First-principles data

We ran r²SCAN+rVV10 on C₉H₇CrO₃ in P1̄ and found that its effective electron mass at 3° to the [011̄] direction is 4.2 m0 and its electron m* at 15° relative to the a axis is 35 m0. We ran r²SCAN+rVV10 on YLaTe₂ in R3m and found that its CIELAB lightness L* is 52, its CIELAB red-green coordinate a* is 4, its CIELAB yellow-blue coordinate b* is 4 and its chroma (C*_ab) is 6. When Al₃NiCa₂ in R3̄m is calculated with DFT (r2SCAN), the 400–700 nm absorption cross section per volume of a sphere in water in the small-particle limit is 23 μm²/μm³ and the 700–1350 nm absorption cross section per volume of a sphere in water in the small-particle limit is 5.5 μm²/μm³. When LaTiIr2Ga in I-4m2 is calculated with DFT (r2SCAN), the shear modulus is 19.3 GPa, the Young's modulus E is 55.4 GPa, the Poisson's ratio is 0.44, the theoretical density is 11 g cm⁻³, the bulk modulus of elasticity is 142 GPa and the elastic anisotropy (universal index) is 1.1. We ran DFT (r2SCAN) on Al₃Zn₄La₂Si in P4̄m2 and found that its N_5d(E_F) of La in states/(eV·La atom) is 0.48, its N_4f(E_F) of La in states/(eV·La atom) is 0.10, its N_3d(E_F) of Zn in states/(eV·Zn atom) is 0.011, its N_3p(E_F) of Al in states/(eV·Al atom) is 0.28 and its N_3p(E_F) of Si in states/(eV·Si atom) is 0.21. When CrAl₃Mg₂S₈ in R3̄m is calculated with DFT (r2SCAN), the electron DOS effective mass is 2.5 m0, the conduction-band effective DOS at room temperature is 9.7e+19 cm⁻³, the energy distance to the next-lowest conduction band with the same spin orientation is 0.33 eV, the effective mass of holes is 1.6 m0, the hole DOS effective mass is 4.5 m0 and the VB effective density of states at room temperature is 2.4e+20 cm⁻³. We ran r²SCAN shifted to the HSE06 gap on NaInPO₄F in C2/c and found that its refractive index at 589 nm at 22° to the c axis is 1.60, its refractive index at 589 nm for light polarized at 47° to a is 1.62 and its refractive index at 589 nm for light polarized along b is 1.62. We ran r²SCAN+U on YMnO₃ (yttrium manganite) in P2₁/m and found that its calculated slope of the minimum direct gap vs. ln(V/V_0) is -1.56 eV, its logarithmic volume derivative of the magnetic moment is 0.12 and its bulk modulus of elasticity is 110 GPa. When Pt₁₂Mn₃W in P4/mmm is calculated with DFT (r2SCAN), the ħω_p is 3.43 eV, the root mean square (RMS) electron velocity on the Fermi surface is 3.11 ×10⁵ m/s, the resistivity–mean free path product (ρλ) is 15.0 ×10⁻¹⁶ Ω m², the ħω_p,min is 2.56 eV, the largest principal plasma frequency is 3.79 eV and the resistivity scaling figure of merit ρλ for the best axis is 12.6 ×10⁻¹⁶ Ω m². When GaCu₇Si₂ in I4/mmm is calculated with DFT (r2SCAN), the per-atom electron population of the occupied Cu(3d) states is 9.7, the DOS-weighted average of E − E_F over occupied Cu 3d states is -3.59 eV, the per-atom electron population of the occupied Ga(4s) states is 1.4, the DOS-weighted average of E − E_F over occupied Ga 4s states is -7.13 eV, the per-atom electron population of the occupied Ga(4p) states is 2.8 and the DOS-weighted average of E − E_F over occupied Ga 4p states is -3.82 eV. We ran hybrid DFT (HSE06) on NpCuF₆ in P1̄ and found that its calculated E_g (direct) is 3.71 eV. When LaSrON in P4/mmm is calculated with DFT (r2SCAN), the mean atomic volume is 18.0 Å³/atom. When WErB₄ in Pbam is calculated with DFT (r2SCAN), the mean atoms-in-molecules (AIM) basin volume for Er is 13.1 Å3, the mean atoms-in-molecules (AIM) basin volume for W is 13.6 Å3 and the mean atoms-in-molecules (AIM) basin volume for B is 8.9 Å3. We ran r²SCAN+U+rVV10 on TiI2Cl in Cmcm and found that its effective mass of holes in the c direction is 1.5 m0, its m*_h,a is 31 m0 and its hole mass along the b-axis is 34 m0. We ran r²SCAN+rVV10 on SnIn₃K₃Br₈ in R3̄m and found that its mean atomic volume is 37.3 Å³/atom. When Cs2UO2Br4 in P21/c is calculated with r²SCAN+rVV10 shifted to the HSE06 gap, the static index of refraction (electronic only) is 1.78, the ε_∞ is 3.18, the n(589 nm) is 1.83, the birefringence in the long-wavelength limit is 0.041, the birefringence Δn at 589 nm is 0.062 and the Abbe value is 19. We ran DFT (r2SCAN) on RhMgSm₄ in F4̄3m and found that its minimum samarium–rhodium bond distance d_min is 2.86 angstrom, its minimum Mg–Mg interatomic distance is 3.11 angstrom and its minimum samarium–magnesium bond distance d_min is 3.38 angstrom. We ran DFT (r2SCAN) on IrNi₆Co₂ in C2/m and found that its DOS at the Fermi level (SOC included) is 0.89 per eV per atom and its cohesive energy including spin-orbit coupling is 4.78 eV atom⁻¹. When Y4NiAl3 in P4/mmm is calculated with DFT (r2SCAN), the mean atomic volume is 22.4 Å³/atom. When SnAg₂Ca₃ in P3̄m1 is calculated with DFT (r2SCAN), the mean atomic volume is 26.0 Å³/atom. We ran r²SCAN+rVV10 on Zr₂Ra₃S₇ in I4/mmm and found that its energy separation between the two highest valence bands is 0.00 eV. We ran r²SCAN+U+rVV10 on CaMn2Cl6 in C2/m and found that its VB effective density of states at room temperature is 2.4e+20 cm⁻³, its VB1–VB2 splitting in the spin channel of the VBM is 0.00 eV and its depth of the opposite-spin valence-band top below the VBM is 0.92 eV. We ran r²SCAN+rVV10 on ThPo₂Cl₂ in C2/m and found that its ε_1 at 633 nm is 1.8 and its ε″(633 nm) is 2.7. We ran r²SCAN shifted to the HSE06 gap on NaPF₆ (sodium hexafluorophosphate) in Fm3̄m and found that its static index of refraction (electronic only) is 1.29, its ε_∞ is 1.67, its n(589 nm) is 1.30, its Abbe value is 150, its direct-transition absorption onset at α = 1 × 10⁴ cm⁻¹ is 10.87 eV and its calculated energy difference ΔE (absorption onset minus band gap) is 1.06 eV.